Calculated properties

SrY<sub>2</sub>Te<sub>4</sub> (space group P2/m) by r²SCAN -> volume 37.1 Å³ per atom